Crystal & Symmetry & Theory & Remark & ΔH$_{f}$ [eV atom⁻¹] \\
\hline
ordered AlAs$_{0.5}$Sb$_{0.5}$ & Ima2, No. 46 & DFT-PBEsol & - & -0.24 \\
SrYGaO$_{4}$ & I4mm, No. 107 & DFT-PBEsol & - & -2.81 \\
TeSe$_{5}$ & C2, No. 5 & DFT-PBEsol & doubtful: it includes the strain energy of another functional's geometry & 0.00 \\
Zn2GeP2Cl2 & C2 & DFT-PBE & - & -0.31 \\
GeSn$_{2}$C$_{3}$ & P3m1, No. 156 & rev-vdW-DF2 & - & 0.84 \\
ScInO$_{3}$ & R3c, No. 161 & DFT-PBEsol & - & -2.62 \\
VFeNiGe & F-43m, No. 216 & SevenNet-l3i5 (machine-learned potential) & - & -0.19 \\
ordered Sn$_{1.5}$Ge$_{0.5}$C & Cm, No. 8 & r2SCAN+rVV10 & doubtful: it includes the strain energy of another functional's geometry & 0.68 \\